compound & case & functional & remark & ΔE$_{removal}$ at the most favorable site found, with any ligands drawn from the surface [eV] \\
\hline
diamond(111), with one H on each top C atom, after adsorbing 13.7 H per nm² & removal of one surface atom as CH2(g), 0.88 nm² cell & rev-vdW-DF2//r²SCAN+rVV10 & not checked against measurements; a rebuilt layer, which a real surface needn't reach; an upper bound & 6.89 \\